First-principles data

compound & space group & theory & ΔE$_{f}$ [eV atom⁻¹] \\
\hline
MnCoFe$_{6}$Pt$_{2}$Ni$_{6}$ & Cm, monoclinic & r2SCAN meta-GGA & -0.08 \\